Computed values

freestanding (210)-oriented antipolar Pbca HfO$_2$ thin film with a thickness of 5 cation layers, indexed on a 10.0 × 5.2 × 5.0 Å cell, bare by r2SCAN on r2SCAN+rVV10 geometries (remark: not checked against measurements) -> specific surface energy (mean of both faces) 1.92 J/m², ΔE vs. bulk monoclinic (P21/c) 914.8 meV per cation, total energy of the corresponding bulk phase relative to the bulk m-phase (P21/c) 44.1 meV per cation, magnitude of the vacuum potential step across the slab 0.09 eV
a free-standing (011) film of 8 cation layers cut from monoclinic (P21/c) Hf0.5Zr0.5O2, Hf and Zr in alternate planes, at -3% biaxial strain, bare by PBEsol in Quantum ESPRESSO on r2SCAN+rVV10 geometries (remark: not checked against measurements) -> specific surface energy (mean of both faces, relative to the equally strained crystal) 1.55 J/m²
unsupported (101) nanosheet comprising 4 cationic layers of orthorhombic Pca21-ZrO$_2$, polar axis c, with 3 H2O taken up on each face and 1 × (H⁺ taken off on the positive face and H⁺ added on the negative face) per 37 Å² cell by HSE06 on r2SCAN+rVV10 geometries (remark: not checked against measurements) -> specific surface energy (mean of both faces, relative to the crystal and free H2O at 0 K) -0.04 J/m², ΔE vs. bulk m-phase (P21/c) and free H$_2$O at 0 K 39.3 meV per cation, total energy of the corresponding bulk phase relative to the bulk m-phase (P21/c) 62.7 meV per cation, reaction energy per cell of the bare film taking up H$_2$O (negative when exothermic) -7.675 eV